Computed values

HfNi3 [P63/mmc], (20-21) surface, no spin by r2SCAN → electron work function 4.45 eV
LaCo2Al9 [P6/mmm], (11-20) surface, no spin by PBEsol → surface energy σ 1.52 J/m²
As2 Cd1 Mg1 Se2 Sr3 [R3m] by r2SCAN+rVV10 → average volume per atom 27.4 Å³/atom
Ta4RePt2 intermetallic [P4/nmm] by r2SCAN → crystal density 18.41 g/cm³, energy above the lowest-energy combination of other phases 34 meV/atom, crystal binding energy relative to isolated atoms 7.79 eV per atom, electronic DOS g(E_F) 0.39 per eV per atom